LiGaTe2 (lithium gallium telluride) (space group R3m), Ti substitutional on Ga, 1 in every 7 substituted
functional: MACE-MPA-0 (machine-learned potential)
substitution energy: -0.34 eV

(11-20)-oriented PbCdSSe surface (space group R3m), d_slab = 8.0 Å
functional: r²SCAN
electron affinity: 3.26 eV